Computed values

When a Mo atom (bonded to 1 O at 2.10 Å, 1 C at 2.28 Å and 8 Mo at 2.61 to 3.26 Å; bonded to the added C; in the electrode's outer plane) at C on O's site (0.9 Å outside the electrode's outer plane) in a stack of amorphous Al2O3 between Mo(110) electrodes with 6.2 more O per nm² is calculated with PBEsol ΔSCF on r²SCAN geometries (remark: atoms' shifts narrowly missed their lab check; one small model of the interface; the stack has a lower, rebuilt form; includes a wider rearrangement of the stack; atoms move off their sites), the core-level Mo 3d binding-energy shift (relative to the same atom without the defect) is -0.39 eV, the initial-state part of the Mo 3d shift (relative to the same atom without the defect) is -0.39 eV and the final-state (screening) part of the Mo 3d shift (relative to the same atom without the defect) is 0.00 eV.